Simulation summary

With optB88-vdW, we obtain for the hafnium zirconium silicide Hf7ZrSi8 (Cm, No. 8) (remark: doubtful: it includes the strain energy of another functional's geometry) a ΔH_mix relative to HfSi (Pnma) and ZrSi (Pnma) of 0.112 meV atom⁻¹.